Simulation summary

We ran vdW-DF-cx on the (010) surface of BaCu2Si (space group Pmmn) (13.1 Å film) and found that its density of states within about 0.2 eV of the Fermi level is 0.361 states/eV per atom.

We ran DFT-PBEsol on the (100) face of tetragonal CaPtCuGa2 (space group #129) (8.5 Å film) (remark: doubtful: the cells may differ in a second way, such as a distortion that only some of them made, so their differences needn't come from the stated change) and found that its density of states within about 0.2 eV of the Fermi level is 0.478 states/eV per atom.